Computed values

## SiO2 on the polar faces of GaN, O atom (bonded to 1 H at 0.97 Å and 2 Si at 1.78 Å; 1.9 Å from the defect's centre; 2.8 Å into the amorphous SiO2 from the interface at the Ga face (0001) of GaN) at a Ga dangling bond (backed by three N) with added H (charge +2; 1.1 Å into the amorphous SiO2 from the interface at the Ga face (0001) of GaN) in a stack
PBEsol ΔSCF on HSE06 geometries results
remark: atoms' shifts narrowly missed their lab check; one small model of the interface; the passivant doesn't stay bonded at the defect; a bond of the stack has broken; the defect has rebonded away from its first site
O 1s binding energy shift with respect to the same atom without the defect: 4.23 eV
initial-state term of ΔEB(O 1s) relative to the same atom in the defect-free model: 3.90 eV
final-state contribution to the O 1s core-level shift relative to the same atom without the defect: 0.33 eV

## amorphous In-Ga-Zn oxide (In:Ga:Zn = 1:4:1), O atom (neighbours Ga at 1.80 Å (which has 4 O), Ga at 1.92 Å (6 O), Ga at 1.93 Å (5 O)), defect-free, quenched sample 2
r²SCAN ΔSCF results
remark: not checked against measurements; a learned potential made the glass
O 1s core-level binding energy shift relative to the O average in the defect-free film: -0.40 eV